DFT results

Formula; Space group; Functional; Remark; Maximum zone-center phonon frequency (no LO-TO splitting) [cm⁻¹]
Co3GaTi2; P-3m1, No. 164; MACE-MPA-0 (machine-learned potential); without LO-TO splitting; 280
AsCrMnRu; F-43m, No. 216; DFT (PBEsol); "doubtful; without LO-TO splitting"; 248
Bi3Mn2; R-3c, No. 167; MACE-MPA-0 (machine-learned potential); without LO-TO splitting; 199
Ti3W4; R-3m; EAM (force field); without LO-TO splitting; 298
Hf5Zn; P4/mmm, No. 123; MACE-MPA-0 (machine-learned potential); without LO-TO splitting; 148
ScInS2; P63/mmc; PET-OMat-S (machine-learned potential); without LO-TO splitting; 347
Al2GeS; I-42d, No. 122; DFT (PBEsol); without LO-TO splitting; 390
Au4Pd3Y; I4/mmm, No. 139; MACE-MPA-0 (machine-learned potential); without LO-TO splitting; 164
CaInZn; P-62m, No. 189; DFT (PBEsol); without LO-TO splitting; 204
HfNiSc; Pnma, No. 62; PET-OMat-S (machine-learned potential); without LO-TO splitting; 224
MoRhZr6; I4/mmm, No. 139; DFT (PBEsol); without LO-TO splitting; 205
Mo4Ta5; I4/mmm, No. 139; DFT (PBEsol); without LO-TO splitting; 243
Ba3CaMg2; P4/mmm, No. 123; DFT (PBEsol); without LO-TO splitting; 158
Zr3Ta2AlC2; P3m1; SevenNet-0 (machine-learned potential); without LO-TO splitting; 550
Ba2MgAu6Si; R-3m; SevenNet-0 (machine-learned potential); without LO-TO splitting; 351
Zr3Co2PdAl3; P-62m; MACE-MPA-0 (machine-learned potential); without LO-TO splitting; 314
Mo9W2; C2/m, No. 12; EAM (force field); without LO-TO splitting; 278
Cd4SSe2Te; I-42m, No. 121; DFT (PBEsol); without LO-TO splitting; 265
Ag2Mg3Rh; P-3m1, No. 164; DFT (PBEsol); without LO-TO splitting; 285
PdRh5Y6; Cmmm, No. 65; PET-OMat-S (machine-learned potential); without LO-TO splitting; 212
Pb6Se5Te; C2/m, No. 12; DFT (PBEsol); without LO-TO splitting; 136
CaCu8As4; I4/m; SevenNet-0 (machine-learned potential); without LO-TO splitting; 223
Ga2NiRhSr; I-4m2, No. 119; DFT (PBEsol); without LO-TO splitting; 264
AcNaPb2S4; I4/mmm, No. 139; DFT (PBEsol); without LO-TO splitting; 224
Au2Ca2Cu; Immm, No. 71; MACE-MPA-0 (machine-learned potential); without LO-TO splitting; 181
Rb2TiBr4I2; C2/m; DFT (PBEsol); without LO-TO splitting; 259
TaNb7; I4/mmm; DFT (PBEsol); without LO-TO splitting; 217
AlCu2Ni; I-4m2, No. 119; DFT-LDA; without LO-TO splitting; 340
Au2BiCu2Sn3; P3m1, No. 156; DFT (PBEsol); without LO-TO splitting; 214
HfS4W; P21, No. 4; PET-MAD-S 1.6 (machine-learned potential); without LO-TO splitting; 422
Cd5SSe4; I-4, No. 82; PET-OMAD-S (machine-learned potential); without LO-TO splitting; 261
BiCaI6K; P312, No. 149; DFT (PBEsol); without LO-TO splitting; 183